First-principles data

Al19 Co6 (space group No. 12), interstitial S by r²SCAN → binding energy of one added S atom 0.01 eV, volume that one added S atom takes up 9.0 Å³, change of the cell's net moment with one S atom added 0.00 μB
Si1 Zr2 (space group No. 140), interstitial S by r²SCAN → binding energy of one added S atom -0.24 eV, volume that one added S atom takes up 19.1 Å³, change of the cell's net moment with one S atom added 0.00 μB
Fe6GaB2 (space group Immm), interstitial S by r²SCAN → binding energy of one added S atom -2.34 eV, volume that one added S atom takes up 20.0 Å³, change of the cell's net moment with one S atom added 1.21 μB
Al2 C1 Ta3 (space group No. 213), interstitial S by r²SCAN (remark: with one C atom pushed out of its site, with the framework broken) → binding energy of one added S atom -3.56 eV
Ag1 Cu7 (space group No. 47), interstitial S by r²SCAN → binding energy of one added S atom -1.40 eV, volume that one added S atom takes up 25.0 Å³, change of the cell's net moment with one S atom added 0.00 μB
Ni5B2 (space group C2/c), interstitial S by r²SCAN (remark: with the framework broken) → binding energy of one added S atom -0.81 eV
Cd3 Mg1 Te4 (space group No. 38), interstitial S by r2SCAN+rVV10 → binding energy of one added S atom -0.59 eV, volume that one added S atom takes up 19.6 Å³, change of the cell's net moment with one S atom added 0.00 μB
BaPtSi2 (space group Pmmn), interstitial S by r²SCAN → binding energy of one added S atom 0.30 eV, volume that one added S atom takes up 29.5 Å³, change of the cell's net moment with one S atom added 0.00 μB
Ir1 Si64 (space group No. 166), interstitial S by r²SCAN (remark: with the framework broken) → binding energy of one added S atom -0.91 eV
PtN2 (space group Pa-3), interstitial S by r²SCAN → binding energy of one added S atom -8.20 eV, volume that one added S atom takes up 22.7 Å³, change of the cell's net moment with one S atom added 0.00 μB
L12 Ni3Ge (space group No. 221), interstitial S by r²SCAN → binding energy of one added S atom -3.06 eV, volume that one added S atom takes up 23.6 Å³, change of the cell's net moment with one S atom added -1.53 μB
Ni5 Si2 (space group No. 66), interstitial S by r²SCAN → binding energy of one added S atom -1.20 eV, volume that one added S atom takes up 15.3 Å³, change of the cell's net moment with one S atom added 0.00 μB